Simulation summary

LiTlHPO3 (space group C2) by r2SCAN, static, by perturbation theory -> largest static d for like polarisations 3.59 pm/V, powder-averaged static d 2.51 pm/V
TiTc3 (space group P4/mmm) by r2SCAN -> formation energy -0.27 eV per atom
SrAuSi3 (space group I4mm) by r2SCAN -> share of sunlight that a flat surface absorbs 44 %, plasmonic quality −ε1/ε2 at 300 nm 0.43, reflectance at 300 nm 57 %, transmittance of daylight through a film 10 nm thick 20 %, contrast of the reflectance between polarisations at 300 nm 7 points, ratio of the second-greatest to the greatest of the three principal plasma energies 1
cubic Li2CaGa (space group Fm-3m) by PBEsol -> net magnetic moment 0.00 μB per atom